Calculated properties

In_4 cluster adsorbed on Ta(110), unreacted with the surface | PBEsol (remark: the same calculation in r2SCAN+rVV10 missed its lab check) | energy of the heaped or upright form less the flat-lying form: 0.73 eV
a 5-atom W cluster on bare ZrN(100), unreacted with the surface | PBEsol (remark: the same calculation in r2SCAN+rVV10 missed its lab check) | energy of the heaped or upright form less the flat-lying form: -0.99 eV
Cu_3 cluster on the clean m-HfO2(-111) surface, unreacted with the surface | r2SCAN+rVV10 (remark: this method missed its lab check; the heaped form may be barely stable, or a saddle) | energy of the heaped or upright form less the flat-lying form: 0.45 eV
a 2-atom Mn cluster on monolayer WSe2, unreacted with the surface | rev-vdW-DF2 (remark: the same calculation in r2SCAN+rVV10 missed its lab check; the heaped form may be barely stable, or a saddle) | energy of the heaped or upright form less the flat-lying form: 0.41 eV
adsorbed Cu cluster of 2 atoms on fluorinated alpha-Al2O3 (0001) having 15.3 F/nm² in bridging positions, unreacted with the surface | PBEsol (remark: the same calculation in r2SCAN+rVV10 missed its lab check) | energy of the heaped or upright form less the flat-lying form: -0.11 eV
W_6 cluster adsorbed on Pt(111), unreacted with the surface | PBEsol (remark: the same calculation in r2SCAN+rVV10 missed its lab check; rests on an intact structure that is metastable against reacting with the surface) | energy of the heaped or upright form less the flat-lying form: 0.21 eV
Rh_6 cluster adsorbed on Cu(111), unreacted with the surface | PBEsol (remark: the same calculation in r2SCAN+rVV10 missed its lab check; the program warned about an electronic state) | energy of the heaped or upright form less the flat-lying form: 1.18 eV
a 4-atom Au cluster on Ru(0001), with a quarter layer of O in hcp hollows (2×2), unreacted with the surface | r2SCAN+rVV10 (remark: this method missed its lab check; a larger cell may hold a lower, longer shape; the slab's magnetism may be an artefact) | energy of the heaped or upright form less the flat-lying form: 0.29 eV
3-atom Sn cluster on TiN(111) capped by 1 ML NH occupying the N sites of the following layer, unreacted with the surface | PBEsol (remark: the same calculation in r2SCAN+rVV10 missed its lab check; an idealized termination) | energy of the heaped or upright form less the flat-lying form: 0.07 eV
a 4-atom Al cluster on monolayer WS2, unreacted with the surface | PBEsol (remark: the same calculation in r2SCAN+rVV10 missed its lab check) | energy of the heaped or upright form less the flat-lying form: 0.66 eV
Ni_6 supported on bare W2N(001) with the tetragonal β-Mo2N structure, unreacted with the surface | PBEsol (remark: the same calculation in r2SCAN+rVV10 missed its lab check; rests on an intact structure that is metastable against reacting with the surface; the surface is metastable, as it has a lower form; the flat form isn't level) | energy of the heaped or upright form less the flat-lying form: 2.22 eV
4-atom Ti cluster on the Ti(0001) surface, unreacted with the surface | PBEsol (remark: the same calculation in r2SCAN+rVV10 missed its lab check; the program warned about an electronic state; the slab's magnetism may be an artefact) | energy of the heaped or upright form less the flat-lying form: 2.31 eV
a 5-atom Ag cluster on monolayer MoS2, unreacted with the surface | r2SCAN+rVV10 (remark: this method missed its lab check; the program warned about an electronic state; the flat form isn't level) | energy of the heaped or upright form less the flat-lying form: -0.03 eV
cluster of 5 Cu atoms on the bare NiAl(110) surface, unreacted with the surface | RPBE (remark: the same calculation in r2SCAN+rVV10 missed its lab check) | energy of the heaped or upright form less the flat-lying form: 0.43 eV
Rh cluster (n = 4) deposited on α-cristobalite SiO2(101) with 4.9 Q³ (single) silanols per nm², unreacted with the surface | r2SCAN+rVV10 (remark: this method missed its lab check; may include a change of the surface itself; rests on an intact structure that is metastable against reacting with the surface) | energy of the heaped or upright form less the flat-lying form: -0.48 eV
a 6-atom Ir cluster on bare β-Si3N4(0001), unreacted with the surface | PBEsol (remark: the same calculation in r2SCAN+rVV10 missed its lab check; the program warned about an electronic state; the surface is metastable, as it has a lower form) | energy of the heaped or upright form less the flat-lying form: -0.02 eV
Cu_3 cluster on Ge(100)-(2×1) with H on both dimer atoms, one apiece, unreacted with the surface | PBEsol (remark: the same calculation in r2SCAN+rVV10 missed its lab check; rests on an intact structure that is metastable against reacting with the surface; the flat form isn't level) | energy of the heaped or upright form less the flat-lying form: 0.01 eV
2-atom Ta cluster adsorbed on Si(111) whose top Si atoms each carry one CH3, unreacted with the surface | r2SCAN+rVV10 (remark: this method missed its lab check; may include a change of the surface itself; rests on an intact structure that is metastable against reacting with the surface; a lower structure may have been missed) | energy of the heaped or upright form less the flat-lying form: -0.30 eV
a 5-atom Cu cluster on Si0.5Ge0.5(100)-(2×1), with one H on each dimer atom, unreacted with the surface | PBEsol (remark: the same calculation in r2SCAN+rVV10 missed its lab check; rests on an intact structure that is metastable against reacting with the surface) | energy of the heaped or upright form less the flat-lying form: 0.27 eV
cluster of 6 Ir atoms on the bare AlN(10-10) surface, unreacted with the surface | HSE06+D3(BJ)//r2SCAN+rVV10 (remark: the same calculation in r2SCAN+rVV10 missed its lab check; a larger cell may hold a lower, longer shape; the flat form isn't level) | energy of the heaped or upright form less the flat-lying form: 0.52 eV
2-atom molybdenum cluster adsorbed on θ-TaN(0001) whose next N sites are all filled by NH, unreacted with the surface | RPBE (remark: the same calculation in r2SCAN+rVV10 missed its lab check; rests on an intact structure that is metastable against reacting with the surface; an idealized termination) | energy of the heaped or upright form less the flat-lying form: -0.55 eV
cluster of 4 Mo atoms on the bare TiC(100) surface, unreacted with the surface | r2SCAN+rVV10 (remark: this method missed its lab check) | energy of the heaped or upright form less the flat-lying form: 3.07 eV
cluster of 5 Cu atoms on the bare InP(110) surface, unreacted with the surface | r2SCAN+rVV10 (remark: this method missed its lab check; may include a change of the surface itself; an atom lies within the surface; rests on an intact structure that is metastable against reacting with the surface) | energy of the heaped or upright form less the flat-lying form: -0.27 eV
Pt_6 cluster adsorbed on W(110), unreacted with the surface | RPBE (remark: the same calculation in r2SCAN+rVV10 missed its lab check) | energy of the heaped or upright form less the flat-lying form: 2.11 eV